Simulation summary

MgSn₄ZnO₆ (Cm, no. 8), two-dimensional crystal, N = 2 layers
functional: r2SCAN+D3(BJ)
remark: doubtful
valence band maximum below the vacuum level: 5.0 eV

Ti₂O₃, (112̄0)-oriented film, around 8 angstroms thick, outermost oxygen swapped out for selenium
functional: v2-sregTM
average DOS within approximately ±0.2 eV of the Fermi level: 0.523 states/eV per atom

ZrHf₂Se₆ (P3̄1m, no. 162)
functional: r2SCAN+D3(BJ)
atomic volume: 25 Å³ per atom

Pb2SeTe (P2/m), (110) surface, 11.5 Å film
functional: EV93
electron affinity (EA): 3.4 eV

V3Ru (Cmcm)
functional: WC
average DOS within approximately ±0.2 eV of the Fermi level: 0.568 states/eV per atom

MnPt5 (C2/m)
functional: PET-OMat-S (machine-learned potential)
remark: not the ground state
formation enthalpy: -0.2 eV per atom

Cu₂ZnGa₂Se₂S₃ (Cm, no. 8)
functional: HSE06
calculated band-gap energy: 1.3 eV

Y₂AuCuSi₂ (P6̄m2, no. 187), neutral Si monovacancy (next to 3 Au), 24 atoms per supercell
functional: TM
average DOS within approximately ±0.4 eV of the Fermi level: 0.524 states/eV per atom

GaB₄P₅ (Imm2, no. 44)
functional: r2SCAN+rVV10
calculated largest E_g near the Fermi energy: 0.492 eV
calculated electronic gap between occupied and empty levels: 0.492 eV

CaCu₂O₄ (Pmna, no. 53), Hg incorporated on the Cu sublattice, 1 in every 8 substituted
functional: r2SCAN+D4
total spin moment m_s of the cell: 1 μ_B
largest single-site spin moment (m_max): 0.201 μ_B

Ga₃Al₃P₄As₂ (P4̄m2, no. 115), Hg incorporated on the Ga sublattice (next to 4 As), 1 in every 12 substituted
functional: WC
remark: doubtful: it includes the strain energy of another functional's geometry
energy of substitution: 1.5 eV

Co₅Al₃ (Cmmm, no. 65)
functional: SOGGA11
calculated band-gap energy: 0.0 eV

Y₆As₂Sb₃Bi (P1̄, no. 2), Se incorporated on the Sb sublattice (site 2 of 2), 1 in every 12 substituted
functional: HSE06
average DOS within approximately ±0.4 eV of the Fermi level: 0.108 states/eV per atom

ScFeO₃ (Pnma, no. 62)
functional: MACE-MPA-0 (machine-learned potential)
atomic volume: 11 Å³ per atom

Hf2Nb2Ti3C7 (R-3m), Zr substituting for Hf, 25% Zr
functional: r2SCAN
a: 3.166 Å
unit-cell edge length c: 54.09 Å
average distance from the dopant site to its 6 nearest neighbors: 2.303 Å
relative change in volume per atom: 0.341 %

SrLaGe₄ (I4̄m2, no. 119)
functional: TM
average DOS within approximately ±0.2 eV of the Fermi level: 0.407 states/eV per atom

(110) Nb₂MoNi surface (P4/mmm, no. 123), 9.1 Å thin film
functional: r2SCAN+rVV10
surface energy per unit area: 2.7 J/m²

In2MnZr2S6 (C2/m)
functional: SevenNet-0 (machine-learned potential)
remark: not the ground state
formation enthalpy: -1.0 eV per atom

(100) Mg₆RhAg surface (I4/mmm, no. 139), 4.6 Å thin film
functional: PET-OMat-S (machine-learned potential)
surface energy per unit area: 0.8 J/m²

Sr₄Zn₂SbP₃ (Cm, no. 8)
functional: r2SCAN
atomic volume: 27 Å³ per atom

HfTaNb₆ (Amm2, no. 38)
functional: r2SCAN
average DOS within approximately ±0.4 eV of the Fermi level: 1.330 states/eV per atom

Ti₂Ta₄Nb (P1̄, no. 2)
functional: HSE12s
average DOS within approximately ±0.2 eV of the Fermi level: 1.059 states/eV per atom

Tl2Hg3Se4 (C2/c), In substituting for Tl, 1 in 8
functional: PBEsol
energy of substitution: 0.2 eV

1T-TaS₂ (P3̄m1, no. 164), Zr incorporated on the Ta sublattice, 25% Zr doping
functional: r2SCAN+D3(BJ)-ATM
average DOS within approximately ±0.4 eV of the Fermi level: 0.431 states/eV per atom